Computed values

At the HSE06+SOC level, a GaAs0.375Sb0.625/In0.25Al0.75As0.6875Sb0.3125 heterostructure, (001) orientation, at the in-plane lattice constant of InAs0.125P0.875 shows a barrier height for electrons going from GaAs0.375Sb0.625 to In0.25Al0.75As0.6875Sb0.3125 of 0.385 eV, a barrier height for holes going from GaAs0.375Sb0.625 to In0.25Al0.75As0.6875Sb0.3125 of 0.545 eV, a theoretical Eg(GaAs0.375Sb0.625) of 0.632 eV and a theoretical Eg(In0.25Al0.75As0.6875Sb0.3125) of 1.562 eV.
At the r²SCAN with HSE06 band edges level, WSi2/Si(111), with S segregated at the interface (remark: this method failed its lab check) shows an electron injection barrier of 0.38 eV and a hole injection barrier of 0.74 eV.